Computed values

Task: estimate the r²SCAN shifted to the HSE06 gap result for Cu2Cr3TaS8 in Pmna.
Answer: calculated absorption onset relative to the band gap 0.09 eV, direct optical absorption onset E_onset at 10 μm⁻¹ 1.61 eV, direct contribution to the absorption coefficient at 589 nm 28 per μm and ideal PCE at 0.5 μm absorber thickness (direct transitions only) 22.6 %

Q: What does r²SCAN shifted to the HSE06 gap give for AgCd2O6W in C2/m?
A: The calculated absorption onset relative to the band gap is 0.14 eV, the direct optical absorption onset E_onset at 10 μm⁻¹ is 2.01 eV, the direct contribution to the absorption coefficient at 589 nm is 36 per μm and the ideal PCE at 0.5 μm absorber thickness (direct transitions only) is 9.6 %.

Q: What does r²SCAN+rVV10 shifted to the HSE06 gap give for orthorhombic AgInSe2?
A: The calculated absorption onset relative to the band gap is 0.07 eV, the direct optical absorption onset E_onset at 10 μm⁻¹ is 2.51 eV, the direct contribution to the absorption coefficient at 589 nm is 7.6 per μm and the ideal PCE at 0.5 μm absorber thickness (direct transitions only) is 30.0 %.

Q: What does r²SCAN+U shifted to the HSE06 gap give for CdF9Fe2Tl3 in C2?
A: The calculated absorption onset relative to the band gap is 2.28 eV, the direct optical absorption onset E_onset at 10 μm⁻¹ is 5.14 eV, the direct contribution to the absorption coefficient at 589 nm is 0.00 per μm and the ideal PCE at 0.5 μm absorber thickness (direct transitions only) is 0.5 %.

Task: estimate the r²SCAN+rVV10 shifted to the HSE06 gap result for Rb3LiCe2Se6 in C2/m.
Answer: calculated absorption onset relative to the band gap 0.14 eV, direct optical absorption onset E_onset at 10 μm⁻¹ 2.24 eV, direct contribution to the absorption coefficient at 589 nm 0.17 per μm and ideal PCE at 0.5 μm absorber thickness (direct transitions only) 18.3 %

Q: What does r²SCAN+rVV10 shifted to the HSE06 gap give for ordered Bi2Te1.5S1.5 in R3m?
A: The calculated absorption onset relative to the band gap is 0.07 eV, the direct optical absorption onset E_onset at 10 μm⁻¹ is 1.73 eV, the direct contribution to the absorption coefficient at 589 nm is 34 per μm and the ideal PCE at 0.5 μm absorber thickness (direct transitions only) is 21.2 %.

Task: estimate the r²SCAN+U shifted to the HSE06 gap result for La4CoO8 in C2/c.
Answer: calculated absorption onset relative to the band gap 0.25 eV, direct optical absorption onset E_onset at 10 μm⁻¹ 3.16 eV, direct contribution to the absorption coefficient at 589 nm 0.00 per μm and ideal PCE at 0.5 μm absorber thickness (direct transitions only) 6.3 %

Task: estimate the r²SCAN shifted to the HSE06 gap result for LiAg3Pd3O8 in C2/m.
Answer: calculated absorption onset relative to the band gap 0.21 eV, direct optical absorption onset E_onset at 10 μm⁻¹ 2.52 eV, direct contribution to the absorption coefficient at 589 nm 5.3 per μm and ideal PCE at 0.5 μm absorber thickness (direct transitions only) 26.0 %